{"compound": "barium lead tin sulfide BaPb₄SnS₆", "space_group": "C2/m", "method": "ωB97X", "remark": "doubtful: it includes the strain energy of another functional's geometry", "energy of mixing ΔE_mix (reference states: Ba₅SnS₆ and Pb₅SnS₆, both in space group C2/m) [meV atom⁻¹]": -5.747}